Computed values

Compound  Symmetry  Case  Functional  Result
silver tantalum oxide (AgTaO3)  C2/m  at 1.5 GPa  hybrid DFT (HSE06)  calculated band gap 3.28 eV
Be2Si  Fm-3m  -  DFT (r2SCAN)  calculated band gap 0.00 eV
scheelite-type NaO4I  I4_1/a  -1% biaxial strain in the (001) plane  PET-OMAD-S (machine-learned potential)  energy relative to the unstrained cell 0.521 meV/atom; mean in-plane stress, positive in tension -0.597 GPa
C10H6Se2  P-1  -  HSE06+D3  calculated smallest direct gap 3.223 eV; hole mass (harmonic mean over directions) 2.346 m_e